| compound | case | theory | remark | result |
|---|---|---|---|---|
| gas-phase dissociative ionization e⁻ + Rh(C5Me5) → Rh + C5Me5⁺ + 2 e⁻ | - | B2GP-PLYP-D3(BJ)//ωB97X-D3(BJ) | not checked against measurements; a ground state's spin is unsure; an atom's spin-orbit lowering may be too small | Eth (thermochemical, 0 K) 9.82 eV |
| gas-phase CH3OH activation by Ni(CO)3 through oxidative addition to yield NiH(CH3O)(CO)3 | - | transition-state theory with Eckart tunneling on r2SCAN-D4//ωB97X-D3(BJ) | the same calculation in ωB97M-V missed its lab check on rates; a far lower saddle may exist; may be far slower at low pressure | log10 k_HPL at 100 °C (k in cm³/molecule/s) -34.3; log10 k_HPL at 200 °C (k in cm³/molecule/s) -29.9; log10 k_HPL at 300 °C (k in cm³/molecule/s) -27.0; log10 k_HPL at 400 °C (k in cm³/molecule/s) -24.9 |
| the gas-phase reaction InCl2(SMe) → InCl2 + SMe | - | r2SCAN-D4//PBE0-D3(BJ) | not checked against measurements | bond dissociation enthalpy (BDE) at 298 K 257.5 kJ mol⁻¹ |
| an isolated pair of neutral N and W atoms | lowest electronic state found, head-on collision, by centre-of-mass energy | scalar-relativistic CCSD(T) | not checked against measurements; lacks spin-orbit coupling, which matters here | minimum internuclear distance at a collision energy of 1 eV 1.303 Å; minimum internuclear distance at a collision energy of 3 eV 1.269 Å; minimum internuclear distance at a collision energy of 10 eV 1.182 Å; minimum internuclear distance at a collision energy of 30 eV 1.044 Å; minimum internuclear distance at a collision energy of 100 eV 0.850 Å |